DFT results

HISS predicts that H interstitial near the GeO2–Ge(111) interface (d = 2.9 Å into Ge from interface 1, 1-fold Ge coordination for q = +1, 1-fold for q = -1) (remark: one site in one model; its depth differs with its charge; the same calculation in HSE06 missed its lab check) has an ε(+1/0) − E_VBM, Ge of 0.38 eV. HISS gives a germanium vacancy close to the Ge(001)/SiO2 interface (2.0 Å into the Ge from interface 1, Ge coordination 4) (remark: one site in one model; one charge is only metastable; not converged with the cell's size; the same calculation in HSE06 missed its lab check) an ε(-2/-3) − E_VBM, Ge of 1.24 eV and an ε(-3/-4) − E_VBM, Ge of 1.55 eV.